First-principles data

## Pca2_1 ZrO2 (100) slab in vacuum (6 cation layers), polar axis c, with 2 NH3 taken up on each face per 26 Å² cell
one-shot HSE06 on r²SCAN+rVV10 orbitals and geometries results
remark: not checked against measurements; the bare film is only metastable
ΔE_ads per NH3 vs. the bare slab (exothermic if negative): -0.650 eV

## a free-standing (101) film of 8 cation layers cut from polar orthorhombic (Pca21) HfO2, polar axis c, with 1 HCl taken up on each face per 36 Å² cell
PBEsol on r²SCAN+rVV10 geometries results
remark: not checked against measurements; includes the effect of the field from its faces' net charge; the bare film is only metastable; it may have no barrier to the lower form; only metastable
ΔE_ads per HCl vs. the bare slab (exothermic if negative): -2.625 eV